First-principles data

compound & system & method & quadrupole coupling eQVzz/h of ¹¹⁵In [MHz] & net spin on the atom (in its Voronoi cell) [electrons] \\
\hline
gallium nitride (GaN) & Li–In complex (Li_{Ga}–In_{Ga}), charge 0, spin 1, about C1 symmetry, nucleus: In with 4 N at 2.09 to 2.12 Å, part of the defect, 3.81 Å from the atom with the most spin & r²SCAN on HSE06 geometries & -70.1 & 0.002 \\
bixbyite indium oxide & Al–Al complex (Al_{In}–Al_{In}), charge +1, spin 1/2, on the In site with 6 O at a mean 2.18 Å and the In site with 6 O at a mean 2.19 Å, about C1 symmetry, nucleus: In with 6 O at 2.11 to 2.34 Å, 2.34 Å from the atom with the most spin & DD-PBE0 on HSE06 geometries & 213 & -0.003 \\